## BaCdO2 (Pnma)
HSE06 hybrid DFT results
complexity factor of the holes in HSE06: 3.4
hole mass in HSE06, in the lightest direction: 0.67 mₑ
hole mass in HSE06, in the heaviest direction: 6.29 mₑ
least vertical distance from the holes' band to the next, near its edge, in HSE06: 0.00 eV
assured complexity factor of the holes in HSE06: 2.8
assured density-of-states mass of the holes in HSE06: 2.80 mₑ

## anti-K2NiF4-type Ca4As2O
HSE06 hybrid DFT results
complexity factor of the holes in HSE06: 1.3
hole mass in HSE06, in the lightest direction: 0.62 mₑ
hole mass in HSE06, in the heaviest direction: 0.66 mₑ
least vertical distance from the holes' band to the next, near its edge, in HSE06: 0.01 eV
assured complexity factor of the holes in HSE06: 1.3
assured density-of-states mass of the holes in HSE06: 0.77 mₑ

## CdBaS2 (Pnma)
HSE06 hybrid DFT results
complexity factor of the holes in HSE06: 2.9
hole mass in HSE06, in the lightest direction: 0.36 mₑ
hole mass in HSE06, in the heaviest direction: 6.24 mₑ
least vertical distance from the holes' band to the next, near its edge, in HSE06: 0.00 eV
assured complexity factor of the holes in HSE06: 2.9
assured density-of-states mass of the holes in HSE06: 1.87 mₑ

## cubic indium monophosphide (F-43m)
HSE06 hybrid DFT results
complexity factor of the holes in HSE06: 2.1
hole mass in HSE06, in the lightest direction: 0.54 mₑ
hole mass in HSE06, in the heaviest direction: 0.54 mₑ
least vertical distance from the holes' band to the next, near its edge, in HSE06: 0.00 eV
assured complexity factor of the holes in HSE06: 2.1
assured density-of-states mass of the holes in HSE06: 0.88 mₑ

## zinc-blende GaAs (F-43m)
HSE06 hybrid DFT results
complexity factor of the holes in HSE06: 1.9
hole mass in HSE06, in the lightest direction: 0.38 mₑ
hole mass in HSE06, in the heaviest direction: 0.38 mₑ
least vertical distance from the holes' band to the next, near its edge, in HSE06: 0.00 eV
assured complexity factor of the holes in HSE06: 1.9
assured density-of-states mass of the holes in HSE06: 0.59 mₑ

## In5Tl3Se8 (P422)
HSE06 hybrid DFT results
complexity factor of the holes in HSE06: 1.5
hole mass in HSE06, in the lightest direction: 0.35 mₑ
hole mass in HSE06, in the heaviest direction: 2.18 mₑ
least vertical distance from the holes' band to the next, near its edge, in HSE06: 1.02 eV
assured complexity factor of the holes in HSE06: 1.5
assured density-of-states mass of the holes in HSE06: 0.65 mₑ

## chalcopyrite zinc silicon diarsenide
HSE06 hybrid DFT results
complexity factor of the holes in HSE06: 0.9
hole mass in HSE06, in the lightest direction: 0.28 mₑ
hole mass in HSE06, in the heaviest direction: 0.42 mₑ
least vertical distance from the holes' band to the next, near its edge, in HSE06: 0.05 eV
assured complexity factor of the holes in HSE06: 0.9
assured density-of-states mass of the holes in HSE06: 0.34 mₑ

## CaBe2As2 (P-3m1)
HSE06 hybrid DFT results
complexity factor of the holes in HSE06: 0.9
hole mass in HSE06, in the lightest direction: 0.23 mₑ
hole mass in HSE06, in the heaviest direction: 0.52 mₑ
least vertical distance from the holes' band to the next, near its edge, in HSE06: 0.15 eV
assured complexity factor of the holes in HSE06: 0.9
assured density-of-states mass of the holes in HSE06: 0.27 mₑ